Computed values

When ordered Hf$_{0.5}$Zr$_{0.5}$GeO$_4$ (I$\bar{4}$, no. 82) (-2.25% (001) biaxial strain, out-of-plane dimension fixed) is calculated with HSE06@PBE, the calculated energy band gap is 6.12 eV.